InGaP<sub>2</sub> in R-3m was studied in PET-MAD-S 1.6 (machine-learned potential), where its energy of formation equals 0.0 eV/atom.
KNbS<sub>3</sub> in R3m was studied in r2SCAN, where its energy of formation equals -1.2 eV/atom.
Within PBE+D4, In<sub>2</sub>GaSb<sub>2</sub>As in Imm2 (remark: doubtful: it includes the strain energy of another functional's geometry) is found to have an energy of formation of -0.1 eV/atom.
Within MACE-MPA-0 (machine-learned potential), HfZrGe2O8 in I-4 is found to have an energy of formation of -2.7 eV/atom.